Simulation summary

| Formula | Symmetry | Method | Stiffness coefficient c11 [GPa] | Stiffness coefficient c12 [GPa] | Stiffness coefficient c13 [GPa] | Stiffness coefficient c33 [GPa] | Stiffness coefficient c44 [GPa] | Stiffness coefficient c66 [GPa] |
|---|---|---|---|---|---|---|---|---|
| La2Y2Ge2N | I4/mmm | r2SCAN meta-GGA | 172 | 41.1 | 39.4 | 136 | 33.0 | 68.5 |